compound & symmetry & system & theory & remark & result \\
\hline
electron-attachment-induced fragmentation of vapor-phase SiHCl$_2$I into SiCl$_2$I⁻ and neutral H & - & - & CCSD(T)//ωB97X-D3(BJ) & not checked against measurements & thermochemical threshold energy at 0 K 0.73 eV \\
AlCl3 adsorbed on fluorinated bixbyite In2O3(111), with 10.1 F per nm² & - & coverage 0.56 per nm², intact & HSE06-D3//r2SCAN+rVV10 & not checked against measurements; one of several forms of this termination; a bond of the surface opens & adsorption energy (against half a free Al2Cl6 molecule) -2.17 eV \\
amorphous InGaZnO$_4$ generated with a cooling rate of 270 K/ps & - & 11 non-hydroxyl O atoms (those within 4 Å of the defect) at interstitial H (charge +1; as a hydroxyl; nearest metals Ga at 2.4 Å, Ga at 2.6 Å, In at 2.7 Å, In at 2.8 Å and Ga at 2.9 Å) & r2SCAN & not checked against measurements; a learned potential made the glass; without the cell's charged background, about 0.2 eV higher per unit of positive charge & mean initial-state O 1s binding-energy shift (relative to the same atoms without the defect) 0.18 eV \\
Si(111) whose top-layer Si atoms each carry one H & - & etch step (*Si)GeBr3 → *SiBr + GeBr2(g) (GeBr2 leaving), lateral cell area of 1.15 nm² & transition-state theory on HSE06-D3(BJ)//r2SCAN+rVV10 with a CCSD(T) cluster correction & r2SCAN+rVV10 missed its lab check on barriers & log10 of the rate constant of crossing the barrier in s⁻¹ (25 °C) -8.0; log10 of the rate constant of crossing the barrier in s⁻¹ (250 °C) 1.0; log10 of the rate constant of crossing the barrier in s⁻¹ (600 °C) 5.7 \\
the reaction SiCl3N(CH3)2* → SiCl2N(CH3)2* + Cl* on Si/Ti-terminated C54-TiSi2(131) (axes a < b < c) & - & - & RPBE//rev-vdW-DF2 & not checked against measurements & reaction energy (each species adsorbed separately) -1.98 eV \\
gas-phase reaction InMe2I → InMe2 + I & - & - & ωB97M-V//PBE0-D3(BJ) & not checked against measurements & bond dissociation enthalpy at 298 K 299.7 kJ/mol; Gibbs energy of reaction at 298 K and 1 bar 260 kJ/mol; Gibbs energy of reaction at 500 K and 1 bar 232 kJ/mol; Gibbs energy of reaction at 700 K and 1 bar 204 kJ/mol \\
Si0.5Ge0.5(100)-(2×1), with one H on each dimer atom, then modified (added HF: 0.8 per nm²) & - & recoil ejection of F from the surface, kick along the outward normal to the F atom, which has 1 F-Si bond to the surface and lies 0.76 Å below the highest atom, 1.22 nm² cell at 0 K & RPBE on r2SCAN geometries & not checked against measurements & frozen-atom removal energy (to take neutral F far away with every atom frozen) 5.71 eV \\
electron-attachment-induced fragmentation of vapor-phase CF$_3$CHF into CF$_3$CF⁻ and neutral H & - & parent molecule: 1,2,2,2-tetrafluoroethyl radical & PBE0-D3(BJ)//ωB97X-D3(BJ) & not checked against measurements & thermochemical threshold energy at 0 K 2.36 eV \\
wurtzite AlN & P63mc & interstitial Mo, neutral & HSE06 & from a small supercell, whose images affect the defect strongly & distance from Mo to Al (the 4th to 6th nearest Al) 2.43 Å; stretching force constant between Mo and Al (the 4th to 6th nearest Al) 7.0 eV/Å² \\
electron-attachment-induced fragmentation of vapor-phase GeH$_2$Br$_2$ into GeH$_2$Br⁻ and neutral Br & - & - & PBE0-D3(BJ)//ωB97X-D3(BJ) & not checked against measurements & thermochemical threshold energy at 0 K 1.09 eV \\
clean (111) surface of copper in comparison with amorphous SiO$_2$ bearing 4.1 OH per square nanometer & - & initial uptake of HfCl4 after the inhibitor 3-hexyne (100 Pa; a layer with a one-molecule gap in each cell wherever it stays), precursor supplied at 10 Pa & transition-state theory on optB88-vdW//r2SCAN+rVV10 (no better than guessing on published processes) & r2SCAN+rVV10 missed its lab check on sticking probabilities; first steps on ideal surfaces, not a film's selectivity; one patch of a glass that a learned potential made; the limits are for a further step that takes 1 s or no time; the slab has a lower form; this approach missed its lab check on selectivity & lower limit of log10 of the uptake rate on Cu(111) over that on SiO2 (150 °C) -8.1; lower limit of log10 of the uptake rate on Cu(111) over that on SiO2 (250 °C) -9.6; lower limit of log10 of the uptake rate on Cu(111) over that on SiO2 (350 °C) -10.5; upper limit of log10 of the uptake rate on Cu(111) over that on SiO2 (150 °C) 0.0; upper limit of log10 of the uptake rate on Cu(111) over that on SiO2 (250 °C) 0.0; upper limit of log10 of the uptake rate on Cu(111) over that on SiO2 (350 °C) 0.0 \\
a single Ru adatom on Ir(111) with a quarter monolayer of S & - & - & transition-state theory on r2SCAN+rVV10 & not checked against measurements; functionals disagree on its spin; the added element's arrangement is assumed; the prefactor is assumed, and may be tenfold off & rate per path of hopping in the easiest direction (25 °C) 12000 s⁻¹; rate per path of hopping in the easiest direction (100 °C) 860000 s⁻¹; rate per path of hopping in the easiest direction (250 °C) 1.2e+08 s⁻¹; rate per path of hopping in the easiest direction (400 °C) 2e+09 s⁻¹ \\